DFT results

## ZrHfO4 (space group Pc, no. 7), Sr–H complex (Sr(Hf)–H(i)), polar orthorhombic phase, Hf and Zr in alternate (001) planes, charge 0, spin 1/2, about C1 symmetry, nucleus: Sr with 8 O at 2.30 to 3.03 Å and 1 H at 2.81 Å, part of the defect, 2.32 Å from the atom with the most spin
HSE06 results
remark: this charge is never the stable one; the isotropic part lacks core polarization
a_iso(⁸⁷Sr): -20.1 MHz
b(⁸⁷Sr) (hyperfine convention A∥ = a + 2b): -7.15 MHz